{"compound": "monoclinic ZnGaInO4", "space_group": "P2/m", "system": "Mn(Ga) center, spin-1 center with charge +2 and pseudo-Cs symmetry, Ga/Zn row-ordered model", "method": "r2SCAN on HSE06 geometries", "net spin magnetization summed over all Ga sites [electrons]": 0.01, "net spin magnetization summed over all In sites [electrons]": 0.01, "net spin magnetization summed over all Mn sites [electrons]": 1.89, "net spin magnetization summed over all O sites [electrons]": 0.10, "net spin magnetization summed over all Zn sites [electrons]": -0.01}
{"compound": "wurtzite GaN", "space_group": "P63mc", "system": "N on Ga's site, charge +1, spin 1/2, about C3v symmetry", "method": "PBEsol on HSE06 geometries", "net spin magnetization summed over all Ga sites [electrons]": 0.10, "net spin magnetization summed over all N sites [electrons]": 0.90}
{"compound": "beta-Ga2O3", "system": "O(i) center, q = +1, S = 1/2, approximately C1 symmetry", "method": "PBEsol on HSE06 geometries", "net spin magnetization summed over all Ga sites [electrons]": 0.00, "net spin magnetization summed over all O sites [electrons]": 1.00}
{"compound": "zincblende GaP", "space_group": "F-43m", "system": "O(P) center, q = 0, S = 1/2, approximately C_3v symmetry", "method": "DD-PBE0 on HSE06 geometries", "net spin magnetization summed over all Ga sites [electrons]": 0.58, "net spin magnetization summed over all O sites [electrons]": 0.10, "net spin magnetization summed over all P sites [electrons]": 0.32}